Calculated properties

- AlInN₂ (P3m1, no. 156), under 10 GPa pressure: DFT (PBEsol) lowest optical phonon at the zone centre (negative if imaginary) 133.7 cm⁻¹
- ZrTiPdSi3 (Amm2), on the lattice of ZrTiNiSi3: DFT (PBEsol) density of states within about 0.2 eV of the Fermi level 0.692 states/eV per atom
- TaBiCa₂O₆ (I4/m, no. 87), under 8 GPa pressure: optB88-vdW volume 13.6 Å³/atom
- CdHg4S5 (Imm2): DFT (PBEsol) shear modulus (Hill average) 16.10 GPa, Young's modulus (Hill average) 44.36 GPa, Poisson's ratio (Hill average) 0.378, longitudinal speed of sound in a polycrystal 3.412 km/s, transverse speed of sound in a polycrystal 1.513 km/s, elastic Debye temperature 173.0 K
- WN (C2/m): RPBE (remark: doubtful: it includes the strain energy of another functional's geometry) energy relative to the P63mc structure 68.09 meV/atom
- CoCl₂ (cobalt dichloride), two-dimensional (2D) nanosheet: PW91 electron affinity 6.07 eV
- cubic Ag2O (Pn-3m): PBE+SOC theoretical band gap 0.00 eV; vs expt.: band gap 1.4 eV
- NiMn₃ (Pm3̄m, no. 221): DFT (PBEsol) (remark: doubtful) volume 10.3 Å³/atom
- Ga₃AlAs₂Bi₂ (Cm, no. 8): DFT (PBE) energy of formation -0.13 eV/atom
- NbTaO₅ (Pmc2₁, no. 26): RPBE mean electron mass 0.78 m_e
- SnCd₃S₄ (Pm3̄m, no. 221): DFT (PBEsol) energy of formation -0.53 eV/atom
- Al₄ScYN₆ (Cm, no. 8), lattice parameters set to YScGa₄N₆ values: DFT (r2SCAN) hole mass (harmonic mean over directions) 1.485 m_e
- Al₆CuRu₂ (C2/m, no. 12), under 2.5 GPa pressure: DFT (PBE) theoretical band gap 0.00 eV
- Al₇As₄Sb₃ (R3m, no. 160), -1.5% biaxial strain parallel to (0001): MACE-MPA-0+D3(BJ) (machine-learned potential) energy relative to the unstrained cell 4.723 meV/atom, mean in-plane stress, positive in tension -2.039 GPa
- In₂Sc₂YN₅ (R3m, no. 160), -1.5% biaxial strain parallel to (0001): DFT (PBE) volume 12.5 Å³/atom
- MgCdHg2Te4 (Pmm2), +0.75% uniaxial strain along [001]: PW91 theoretical smallest direct gap 0.408 eV
- IrRuO₄ (Cmmm, no. 65), -2.4% biaxial strain parallel to (010): DFT (r2SCAN) volume 10.2 Å³/atom
- Pt2CuAl2 (P3m1): DFT (PBE) (remark: doubtful: it includes the strain energy of another functional's geometry) energy of formation -0.64 eV/atom
- GeHf₃O₈ (C2, no. 5), applied [001]–[010] shear of +2.25%: WC theoretical band gap 5.03 eV
- SnSSe, two-dimensional (2D) nanosheet, lattice parameters set to MoSSe values: DFT (PBE) density of states within about 0.2 eV of the Fermi level 0.658 states/eV per atom
- PbSnSeTe (Pm, no. 6): PET-MAD-S 1.6 (machine-learned potential) energy of formation -0.47 eV/atom
- anatase-type zirconium oxide: r2SCAN+rVV10 (remark: doubtful: it includes the strain energy of another functional's geometry) energy of formation -3.79 eV/atom; vs expt.: ZrO2 (phase not stated): formation enthalpy -259 kcal/mol (298 K)
- Ru₂Ti₂AsP (P6̄, no. 174), lattice parameters set to Hf₂Ru₂AsP values: DFT (PBE) density of states within about 0.4 eV of the Fermi level 0.716 states/eV per atom
- hcp palladium (P6₃/mmc, no. 194): DFT (PBEsol) (remark: doubtful) mean Fermi velocity 2.328 10⁵ m/s
- Au₂EuSr (Pnma, no. 62): PBE+U volume 29.6 Å³/atom
- Al₂NiRh (P4/mmm, no. 123), uniaxial strain ε = +1.2% along [001]: MACE-MPA-0 (machine-learned potential) lowest optical phonon at the zone centre (negative if imaginary) 127.0 cm⁻¹
- MoNbSe₂Te₂ (P3m1, no. 156): PBE+D3(BJ) density 7.347 g/cm³, mean distance to the nearest neighbour 2.628 Å, lattice constant a 3.452 Å, lattice constant c 13.19 Å, mean distance from the Nb site to its 6 nearest neighbours 2.681 Å
- KPb2PBr2 (P-6m2), at 2 GPa: LDA (VWN) (remark: doubtful: the gap is so narrow that the bands may be crossed or inverted) theoretical smallest direct gap 0.346 eV
- WS₂ (tungsten(IV) sulfide) (P6₃/mmc, no. 194): GW (G₀W₀@PBE) theoretical band gap 1.36 eV; vs expt.: band gap 1.4 eV (indirect, bulk)
- CrP (P63/mmc), started as wurtzite: DFT (PBE) density of states within about 0.2 eV of the Fermi level 0.991 states/eV per atom, spin polarisation near the Fermi level 30.63 %, largest spin moment on one atom 1.436 μB
- NiAs-type scandium monotelluride, optimized from the NiAs prototype: DFT (PBEsol) volume 24.4 Å³/atom
- Cu₂CdSr₂Bi₂O₈ (I4/mmm, no. 139): LDA (VWN) (remark: doubtful) density of states within about 0.4 eV of the Fermi level 0.170 states/eV per atom